First-principles data

Within r2SCAN+SOC, holes in BaMoO4 [I4_1/amd] is found to have a thermoelectric power (TEP) at 300 K with doping of 1e+18 per cubic centimetre of 788 uV/K, a thermoelectric power (TEP) at 300 K with doping of 1e+19 per cubic centimetre of 590 uV/K, a thermoelectric power (TEP) at 300 K with doping of 1e+20 per cubic centimetre of 392 uV/K and a thermoelectric power (TEP) at 300 K with doping of 1e+21 per cubic centimetre of 198 uV/K.